DFT results

With PBE+D3(BJ), we obtain for InB3N4 in Pmm2 a ρ of 3.701 g/cm^3, a mean NN distance of 1.509 Å, a unit-cell edge length a of 2.670 Å, a b of 6.516 Å, a unit-cell parameter c of 5.241 Å and an average nearest-neighbor distance at the 3-coordinate In site of 1.913 Å.
Calculations on MgHfO3 in R3m with MACE-MPA-0 (machine-learned potential) yield a lowest optical phonon frequency at Γ (imaginary shown as negative) of -65.75 cm^-1.
With PBE, we obtain for LaPd2As2 in I4/mmm (-2% (001) biaxial strain) (remark: without LO-TO splitting) a highest phonon wavenumber at q = 0 (without LO–TO splitting) of 221 cm^-1.
Calculations on Pb4SnS2Te3 in C2/m ((001)-plane biaxial strain: +1%, cell clamped out of plane) with HSE06 yield a calculated lowest direct band-gap energy E_dir of 0.492 eV.